Calculated properties

The reaction Si-N + H2O → Si-OH + H-N of one molecule with one Si-N bond in Si-rich a-SiN:H with 13 at.% H (Si52N56H16 model) (at one 1.75 Å bond picked for a low transition state, with the attacked Si bonded to 3 N and 1 Si, and the leaving N to 1 H and 2 Si at angles of 109° and 123° to the bond, in the product) was studied in r²SCAN+rVV10 (remark: the glass is a bond-switching model; the attacked bond doesn't fully break), where its Si–N distance for the scissile bond (attacked to departing atom) equals 2.05 Å, its distance of the molecule's oxygen atom from the attacked silicon atom equals 1.68 Å, its distance d(O–H) between the molecule's O and the H being transferred equals 2.32 Å and its distance between the leaving-group nitrogen and the transferring hydrogen equals 1.02 Å. the gas-phase reaction TaBr5 + HCl → TaBr4Cl + HBr was studied in ωB97M-V//ωB97X-D3(BJ) (remark: this method missed its lab check on transition metals' reaction enthalpies), where its reaction enthalpy ΔHr (298 K) equals -4.8 kJ mol⁻¹, its ΔG of reaction at 100 °C and 1 bar equals -8.1 kJ mol⁻¹, its ΔG of reaction at 200 °C and 1 bar equals -9.2 kJ mol⁻¹, its ΔG of reaction at 300 °C and 1 bar equals -10.3 kJ mol⁻¹ and its ΔG of reaction at 400 °C and 1 bar equals -11.4 kJ mol⁻¹. Within rev-vdW-DF2, solid Ru(C5Me5)(S2CNMe2)(CO) (molecular solid, P-1, 4 f.u. per primitive cell) (remark: this method missed its lab check on differences between like compounds; this functional's sublimation energies depend on the pseudopotentials) is found to have a static energy of sublimation ΔE_sub, phonons and molecular vibrations excluded of 135.1 kJ mol⁻¹, a heat of sublimation at 298 K (approximated as static energy − 2RT) of 130.2 kJ mol⁻¹, an E_coh (relative to isolated molecules at the in-crystal geometry) of 141.3 kJ mol⁻¹ and a conformational energy change from the in-crystal to the relaxed gas-phase geometry of -6.2 kJ mol⁻¹. Within ωB97M-V//ωB97X-D3(BJ), gaseous GaH(PH3) (name: hydrido(phosphine)gallium) is found to have a multiplicity of the electronic ground state of 1. Within r²SCAN-D4//ωB97X-D3(BJ), the gas-phase dissociation InF3(CO) → InF2(CO) + F (remark: not checked against measurements) is found to have a BDE(0 K) of 4.53 eV. SiMeCl3 adsorbed on fluorinated monoclinic HfO2(-111), with 18.3 F per nm² (undissociated, 0.76 molecules/nm²) was studied in r²SCAN+rVV10 (remark: not checked against measurements; the surface is metastable, as it has a lower form), where its adsorption energy (negative if bound) equals -0.53 eV. Rhodium on the aluminum site (RhAl) in sapphire (Al2O3) (net spin moment: 1 μB for charge +1, 0 μB for charge 0) was studied in HISS (remark: such values missed their lab check), where its Franck–Condon relaxation energy in charge state +1 after a vertical transition from charge state 0 equals 1.00 eV, its dimensionless Huang–Rhys coupling constant S for the defect relaxing in charge state +1 from its charge 0 geometry equals 11, its ħω_eff, charge state q = +1, along the +1/0 configuration coordinate equals 85 meV, its Franck–Condon relaxation energy in charge state 0 after a vertical transition from charge state +1 equals 1.02 eV, its dimensionless Huang–Rhys coupling constant S for the defect relaxing in charge state 0 from its charge +1 geometry equals 11 and its ħω_eff, charge state q = 0, along the +1/0 configuration coordinate equals 86 meV. Within HSE06, a pair made of hydrogen in an interstitial position and hydrogen in an interstitial position (H_i–H_i) in wurtzite AlN (charge -1, spin 1/2, about C3v symmetry, nucleus: N with 4 Al at 1.88 to 1.90 Å, 2.36 Å from the atom with the most spin, mean of 3 alike) (remark: this charge is never the stable one) is found to have a ¹⁴N principal hyperfine coupling constant (smallest in magnitude) of 3.88 MHz, an intermediate-magnitude principal value of the ¹⁴N hyperfine tensor of 3.93 MHz, a largest-magnitude principal component of the nitrogen-14 hyperfine interaction of 11.6 MHz and a part of the ¹⁴N hyperfine constant a_iso due to core-electron spin polarization of -2.27 MHz. Within RPBE on r²SCAN+rVV10 geometries, one niobium atom on an unsupported 1T-phase PtSe2 monolayer with one selenium vacancy on the upper side (remark: the same calculation in r2SCAN+rVV10 missed its lab check) is found to have a saddle-point energy for passing through, measured from the free-atom limit of -2.67 eV. Within r²SCAN-D4//ωB97X-D3(BJ), gaseous Hf(NMe2)(OH)2 (name: (dimethylamido)dihydroxohafnium) (remark: not checked against measurements) is found to have a vertical IP of 6.24 eV, an adiabatic IE of 6.02 eV, a vertical electron affinity (VEA) of 0.11 eV, an adiabatic electron affinity (EA_a) of 0.25 eV and an anion vertical detachment energy of 0.68 eV. Within PBEsol on HSE06 geometries, a substitutional copper impurity (CuSi) in diamond cubic Si (space group Fd-3m, no. 227) (charge 0, spin 1/2, about Cs symmetry, nucleus: Si with 4 Si at 2.36 to 2.37 Å, 4.46 Å from the atom with the most spin, mean of 2 alike) (remark: not the lowest state that a search found; not HSE06's ground state; a mean over unlike nuclei or directions; may be spin-contaminated; sensitive to the k-mesh; rough, as it's sensitive to the k-mesh; the isotropic part lacks core polarization) is found to have an isotropic hyperfine constant a(²⁹Si) of -8.09 MHz and a ²⁹Si dipolar hyperfine coupling T (A∥ = a_iso + 2T) of -2.44 MHz. Within LAK on r²SCAN geometries, a Ga atom (bonded to 5 O; 3.77 Å from the defect) at an O vacancy (charge +2; the missing O was bonded to 1 Ga and 2 Zn; nearest metals Zn at 2.3 Å, Zn at 3.0 Å, Ga at 3.4 Å, Zn at 3.5 Å and Ga at 3.6 Å) in amorphous-phase InGaZnO4 (remark: such values missed their lab check; a learned potential made the glass; includes a lasting rearrangement of the glass) is found to have a C_Q(⁷¹Ga) of 13.0 MHz.